DFT-r2SCAN predicts that the point defect Sb_Se in ordered Mg0.25Zn0.75Se (space group P-43m) (ordered alloy) has a closest antimony–selenium distance, charge state +4 of 2.66 angstrom, an off-center distance of the Sb dopant, charge state +4 of 1.55 angstrom, a closest antimony–zinc distance, charge state +3 of 2.65 angstrom and an off-center distance of the Sb dopant, charge state +3 of 1.13 angstrom.